Calculated properties

ScInS$_{3}$, Y$_{Sc}$ in a sheet, 1 of 4 replaced by PBEsol -> theoretical widest DOS gap near the Fermi level E$_{F}$ 1.848 eV, theoretical E$_{gap}$ (HOMO-LUMO) 1.848 eV
FeSi$_{2}$ in Cmce by DSH -> theoretical widest DOS gap near the Fermi level E$_{F}$ 1.436 eV, theoretical E$_{gap}$ (HOMO-LUMO) 1.436 eV [observed: band gap = 0.85 eV (orthorhombic β, 298 K, direct)]
K$_{3}$SiTe$_{3}$ in C2/m, neutral V$_{Te}$ (7-fold site), 28-atom host supercell by HSE06 -> theoretical widest DOS gap near the Fermi level E$_{F}$ 2.171 eV, theoretical E$_{gap}$ (HOMO-LUMO) 2.171 eV
wolframite InTaO$_{4}$, Tl$_{In}$, 25% Tl-doped by r2SCAN -> theoretical widest DOS gap near the Fermi level E$_{F}$ 3.370 eV, theoretical E$_{gap}$ (HOMO-LUMO) 3.370 eV
cubic Y$_{2}$O$_{3}$ in Ia$\bar{3}$, Ta$_{Y}$ (site 1 of 2), 1 of 16 replaced by HSE06 (remark: doubtful: the moment doesn't fit the electron count, so bands are partly filled on this k-mesh) -> theoretical widest DOS gap near the Fermi level E$_{F}$ 4.482 eV, theoretical E$_{gap}$ (HOMO-LUMO) 0.000 eV, total magnetic moment per cell 1.75 μB, maximum local spin moment 1.024 μB [observed: undoped Y2O3 (Ia-3): band gap = 5.6 eV (approximate value)]
Ag$_{2}$TeS in Pc, neutral V$_{Ag}$ (next to 3 Ag, 2 S and 1 Te), 32-atom host supercell by optB88-vdW -> theoretical widest DOS gap near the Fermi level E$_{F}$ 0.262 eV, theoretical E$_{gap}$ (HOMO-LUMO) 0.000 eV
CdZn$_{2}$SeTe$_{2}$ in C222, neutral Li$_{i}$, 24-atom host supercell by HSE06 -> theoretical widest DOS gap near the Fermi level E$_{F}$ 0.756 eV, theoretical E$_{gap}$ (HOMO-LUMO) 0.000 eV
Sb$_{4}$STe$_{5}$, P$_{Te}$ (site 3 of 3) in a sheet, 1 of 10 replaced by r2SCAN (remark: doubtful: the moment doesn't fit the electron count, so bands are partly filled on this k-mesh) -> theoretical widest DOS gap near the Fermi level E$_{F}$ 0.547 eV, theoretical E$_{gap}$ (HOMO-LUMO) 0.000 eV
scheelite-type HfGeO$_{4}$, Ru$_{Hf}$, 1 of 4 replaced by vdW-DF (remark: doubtful) -> theoretical widest DOS gap near the Fermi level E$_{F}$ 0.695 eV
Y$_{2}$Sc$_{3}$InN$_{6}$ in Pm by r²SCANh -> theoretical widest DOS gap near the Fermi level E$_{F}$ 1.488 eV, theoretical E$_{gap}$ (HOMO-LUMO) 1.488 eV
CaCdC$_{2}$O$_{6}$ in R$\bar{3}$ by HSE06 -> theoretical widest DOS gap near the Fermi level E$_{F}$ 5.547 eV, theoretical E$_{gap}$ (HOMO-LUMO) 5.547 eV
CsMg$_{4}$As$_{3}$ in P4/mmm, neutral Cs$_{i}$, 32-atom host supercell by PBEsol -> theoretical widest DOS gap near the Fermi level E$_{F}$ 1.134 eV, theoretical E$_{gap}$ (HOMO-LUMO) 0.000 eV